DFT results

| Crystal | Case | Theory | Mean length of its O-Ir bonds to the surface (before the kick) [Å] | Bader charge of the kicked O (before the kick) [e] | Mean Bader charge of the Ir bonded to it (before the kick) [e] |
|---|---|---|---|---|---|
| adsorbate-free IrO$_{2}$(110) | recoil ejection of O from the surface, outward normal impulse on an outermost oxygen atom bound to the surface via 2 iridium neighbors, 1.20 nm² simulation cell at 0 K | r²SCAN | 1.97 | -0.76 | 1.80 |